{"formula": "am-InGaZnO4", "case": "Ga atom (bonded to 4 O at 1.82 to 1.87 Å) (the lower in coupling of 2 such), melt-quench model no. 7, without defects", "xc": "DFT-r2SCAN", "remark": "such values missed their lab check; a learned potential made the glass", "⁷¹Ga NMR quadrupolar coupling parameter C_Q [MHz]": 7.2, "EFG asymmetry parameter η": 0.55}
{"formula": "am-Ga2O3", "case": "Ga atom (bonded to 4 O; 3.18 Å from the defect) at interstitial H (charge -1; as H on metal; nearest metals Ga at 1.6 Å, Ga at 2.2 Å, Ga at 2.5 Å, Ga at 2.6 Å and Ga at 3.2 Å)", "xc": "LAK on r2SCAN geometries", "remark": "such values missed their lab check; a learned potential made the glass; usually not the lowest form at this charge; includes a lasting rearrangement of the glass; the sign means little, as η is near 1", "⁷¹Ga NMR quadrupolar coupling parameter C_Q [MHz]": -30.3}
{"formula": "a-In-Ga-O (cation ratio In:Ga = 1:1)", "case": "Ga atom (bonded to 4 O; 2.88 Å from the defect) at interstitial H (charge +1; as a hydroxyl; nearest metals In at 2.6 Å, In at 2.7 Å, Ga at 2.8 Å, In at 2.8 Å and Ga at 2.9 Å)", "xc": "DFT-r2SCAN", "remark": "such values missed their lab check; a learned potential made the glass; the sign means little, as η is near 1", "⁷¹Ga NMR quadrupolar coupling parameter C_Q [MHz]": 17.4, "EFG asymmetry parameter η": 0.96}
{"formula": "amorphous mixed oxide of indium, gallium and zinc in the atomic proportions 1:3:2", "case": "Ga atom (bonded to 5 O; to 4 O without the defect; 3.39 Å from the defect) at interstitial H (charge -1; as a hydroxyl; nearest metals Zn at 2.6 Å, Ga at 2.6 Å, Ga at 2.7 Å, In at 3.3 Å and In at 3.3 Å)", "xc": "HSE06 on r2SCAN geometries", "remark": "such values missed their lab check; a learned potential made the glass; metals trap two of the electrons, and in HSE06 such forms are almost never as stable as charge +1", "⁷¹Ga NMR quadrupolar coupling parameter C_Q [MHz]": -30.6}
{"formula": "amorphous In-Ga-Zn oxide (In:Ga:Zn = 2:1:1)", "case": "Ga atom (bonded to 4 O at 1.80 to 1.91 Å), defect-free, quenched sample 3", "xc": "HSE06 on r2SCAN geometries", "remark": "such values missed their lab check; a learned potential made the glass", "⁷¹Ga NMR quadrupolar coupling parameter C_Q [MHz]": 22.2}